DFT results

## Y3RuAl3Sn2 [P-62m], on the lattice of Sc3RuAl3Sn2
r²SCAN results
room-temperature resistivity: 59.8 micro-ohm cm